{"formula": "HfFeCoGa", "sg": "F-43m", "case": "Sn substituting for Ga, 1 in 8", "xc": "HSE06", "density of states within about 0.4 eV of the Fermi level [states/eV per atom]": 0.529}
{"formula": "Ag2AlGaSe4", "sg": "Pc, No. 7", "xc": "LDA", "hole mass (harmonic mean over directions) [m_e]": 0.271}
{"formula": "Ni6Cu3Sn2Sb", "sg": "P-3m1, No. 164", "xc": "r2SCAN+rVV10", "formation energy [eV/atom]": -0.11}
{"formula": "Hf3Sc3Ru4Ni2", "sg": "I4/mmm, No. 139", "xc": "MACE-MPA-0 (machine-learned potential)", "transverse speed of sound in a polycrystal [km/s]": 2.704, "elastic Debye temperature [K]": 352.5}
{"formula": "La4YSe5", "sg": "I4/m, No. 87", "case": "(0 0 1) slab, 9.0 Å slab", "xc": "HSE12s", "remark": "doubtful: it includes the strain energy of another functional's geometry", "surface energy [J/m2]": 0.47}
{"formula": "Cs2SnPbSe6", "sg": "P1", "xc": "HSE06", "remark": "doubtful: it relaxed to a cell whose proportions differ from the given one's by over 8%", "formation energy [eV/atom]": -0.67}
{"formula": "copper monoxide", "sg": "I4/m, No. 87", "xc": "r2SCAN", "lattice constant a [Å]": 6.829, "lattice constant c [Å]": 3.873}
{"formula": "W8Mo", "sg": "I4/mmm, No. 139", "case": "(1 1 0) slab, 20.0 Å slab", "xc": "HSE06", "remark": "doubtful: it includes the strain energy of another functional's geometry", "surface energy [J/m2]": 3.78}
{"formula": "Sc6IrO12", "sg": "R-3", "case": "neutral Sc vacancy, 38-atom cell", "xc": "r2SCAN", "mean outward shift of the defect site's first shell of neighbours [Å]": 0.178, "largest shift of a host atom [Å]": 0.382}
{"formula": "BeZnTe2", "sg": "I-42d, No. 122", "xc": "WC", "hole mass (harmonic mean over directions) [m_e]": 0.249}
{"formula": "Rh2Co5", "sg": "R-3m, No. 166", "xc": "r2SCAN", "density of states within about 0.4 eV of the Fermi level [states/eV per atom]": 0.933, "spin polarisation near the Fermi level [%]": -64.61, "largest spin moment on one atom [μB]": 2.062}
{"formula": "Y2Pt3ZnGa4", "sg": "P-4m2, No. 115", "xc": "BEEF-vdW", "density of states within about 0.4 eV of the Fermi level [states/eV per atom]": 0.516}